Simulation summary

WS2 grown at 1000 °C (anion share 0.75) with Nb at a doping level of 10^20.7 cm⁻³
functional: VASP (PBEsol)
remark: an upper limit
log10 of the compensating charge per cm³: 12

BN (cubic, dopant Be, dopant density 10^18.78/cm³, growth temp. 1700 °C, anion share 1)
functional: our DFT code (r2SCAN)
remark: an upper limit
log10 of the compensating charge per cm³: 12

MoS2 grown at 700 °C (anion share 0.3) with Nb at a doping level of 10^19 cm⁻³
functional: our DFT code (r2SCAN)
remark: an upper limit
log10 of the compensating charge per cm³: 12

boron-doped diamond (C) with [B] = 10^19.05 cm⁻³ grown at 1700 °C
functional: VASP (PBEsol)
remark: an upper limit
log10 of the compensating charge per cm³: 12

4H-SiC, doped with 10^17.6 cm⁻³ Al, grown at 1200 °C with anion share 1
functional: VASP (PBEsol)
remark: an upper limit
log10 of the compensating charge per cm³: 12

Ga-doped Ge (10^20.58 cm⁻³) grown at 900 °C
functional: our DFT code (r2SCAN)
remark: an upper limit
log10 of the compensating charge per cm³: 12

500 °C-annealed MoS2 with a WS2 content of 10% and niobium doping of 10^20.5 cm⁻³ (growth conditions: 800 °C, anion share 1, 10^−2 bar hydrogen)
functional: our DFT code (r2SCAN)
remark: hydrogen from H2 or its compound with the anion, whichever gives it the lower chemical potential; an upper limit
log10 of the compensating charge per cm³: 12

SnSe grown at 320 °C (anion share 1) with Ag at a doping level of 10^16 cm⁻³
functional: our DFT code (r2SCAN)
remark: an upper limit
log10 of the compensating charge per cm³: 12

Li-doped (10^17.5 cm⁻³) CuI alloyed with 35% CuBr and grown at 250 °C with an anion share of 1
functional: HSE (33% exact exchange) defect energies in mass action
remark: an upper limit
log10 of the compensating charge per cm³: 12

BAs grown at 900 °C (anion share 1) with Be at a doping level of 10^18.55 cm⁻³
functional: HSE (25% exact exchange, 33% in cubic BN) defect energies in mass action
remark: an upper limit
log10 of the compensating charge per cm³: 12

Si, doped with 10^20 cm⁻³ Ga, grown at 500 °C
functional: our DFT code (r2SCAN)
remark: an upper limit
log10 of the compensating charge per cm³: 12

MoSe2 grown at 1100 °C (anion share 0.7) with As at a doping level of 10^15.8 cm⁻³
functional: VASP (PBEsol with hybrid band edges)
remark: an upper limit
log10 of the compensating charge per cm³: 12